Computed values

## CoFe4Mn6Ge (space group Amm2, no. 38)
optPBE-vdW results
remark: doubtful: it includes the strain energy of another functional's geometry
energy of mixing from Mn6Co5Ge and Mn6Fe5Ge in the Cmmm structure: 14.12 meV/atom

## Al2ZnTi5 (space group C2/m, no. 12), substitutional Sn impurity at the Al site, 1 out of 8
vdW-DF2 results
remark: doubtful: it includes the strain energy of another functional's geometry
substitution energy: 1.1 eV

## Ni3Pd3CoMn (space group P4mm, no. 99), substitutional Mg impurity at the Mn site, 1 out of 4
r2SCAN meta-GGA results
substitution energy: 0.2 eV

## Cu5Ge (space group C2/m, no. 12), (100) slab, d_slab = 7.6 Å
HSE06 hybrid DFT results
work function: 4.1 eV

## ZrSiO4 (space group I41/amd), Sb substituting for Si, 1 in 6
r2SCAN+rVV10 results
substitution energy: 8.5 eV

## CsCl-type InRh (space group Pm-3m, no. 221), substitutional Ta impurity at the Rh site, dopant: Ta, 3.12%
OFR2 results
density of states within about 0.4 eV of the Fermi level: 0.472 states/eV per atom

## RuNb3, (010) thin film, around 9 Å thick, {110} surface in the parent cubic setting, substitutional Ta on the outermost Nb sites
HSE06 hybrid DFT results
theoretical band gap: 0.0 eV

## CuGaTe2 (copper gallium telluride) (space group P3m1, no. 156), substitutional I impurity at the Te site (next to 3 Cu and 1 Ga), 1 out of 18
r2SCAN meta-GGA results
remark: doubtful: the average over energy may be far from the value at the Fermi level itself, and can even change the other way
density of states within about 0.4 eV of the Fermi level: 0.225 states/eV per atom